MgZnInSn (P3m1, trigonal); PET-MAD-S 1.6 (machine-learned potential); G_H 12.27 GPa; Young's modulus (Voigt–Reuss–Hill average) 33.64 GPa; C11 69.15 GPa; C12 36.85 GPa; C13 27.39 GPa; C33 67.82 GPa
In2Ga2AlP5 (Imm2); PET-OMAD-S+D3(BJ) (machine-learned potential); G_H 37.06 GPa; Young's modulus (Voigt–Reuss–Hill average) 96.02 GPa; Voigt-Reuss-Hill Poisson ratio ν_VRH 0.295; empirically estimated Vickers hardness 5.596 GPa; longitudinal wave velocity of the polycrystalline aggregate 5.484 km/s; polycrystalline transverse sound velocity 2.955 km/s